Calculated properties

Crystal; Symmetry; Case; Functional; Result
PrPdIn; P-62m; -; r2SCAN; "plasma frequency 3.5 eV; rms Fermi velocity 0.31 ×10⁶ m/s; electron–phonon coupling-weighted log-average phonon energy ħω_log 9.8 meV; coupling-weighted RMS phonon energy 11 meV; electron-phonon coupling constant λ times mean square phonon energy 140 meV²; phonon energy at which the cumulative electron-phonon coupling λ(ω) reaches half its total 10 meV"
Nd(OH)2Cl; P2_1/m; -; r2SCAN; "max. phonon frequency 3770 cm⁻¹; maximum longitudinal phonon frequency at the Gamma point 3770 cm⁻¹; centroid of the phonon DOS 725 cm⁻¹; first-moment Debye temperature 1391 K; widest phononic band gap 2948 cm⁻¹; vibrational zero-point energy 134.9 meV atom⁻¹"
MnGeN2; Pna2_1; -; r2SCAN; "Mn-projected ⟨ωph⟩ 195 cm⁻¹; Ge-projected ⟨ωph⟩ 273 cm⁻¹; N-projected ⟨ωph⟩ 567 cm⁻¹"
alpha-Zn2V2O7; C2/c; O 1s core level; HSE06; binding energy EB (E_VBM = 0) 526.83 eV